| compound | case | functional | Ga-O WBO (bond to leaving group) | IAO charge on the central Ga atom [e] | net atomic charge of the leaving O from IAO population analysis [e] |
|---|---|---|---|---|---|
| the second intermediate in the aqueous cleavage of the Ga-O bond of Ga(OH)2(H2O)-OZn(OH)(H2O)2 (a cluster model of an oxide of In, Ga, Zn or Sn, such as IGZO or ITO) by oxalic acid | 3 further explicit waters, etchant at 1 mol/L, a path on which the metal first binds the new group; at this point: with the bond whole and a new group other than water on the metal | ωB97M-V/SMD//B3LYP-D4 | 0.49 | 1.31 | -0.99 |
| the second transition state in the aqueous cleavage of the Ga-O bond of Ga(OH)2(H2O)-OIn(OH)2(H2O) (a cluster model of an oxide of In, Ga, Zn or Sn, such as IGZO or ITO) by HF | 3 further explicit waters, etchant at 1 mol/L, a path on which the metal first binds the new group; at this point: Ga-O breaks | ωB97M-V/SMD//B3LYP-D4 | 0.08 | 1.38 | -0.94 |